According to HSE06, CrKBr₂F in P4/mmm has a computed band gap E_g of 1.02 eV.